Calculated properties

[r2SCAN+SOC] hexagonal TaWN2(11-20) surface (space group P-6m2, No. 187), 8.7 Å thin film: density of states within about 0.2 eV of the Fermi energy = 0.333 states/eV per atom
[optB88-vdW] 1T-titanium disulfide, neutral missing S atom, 27-atom cell, Ti-rich growth conditions: E_f = -0.05 eV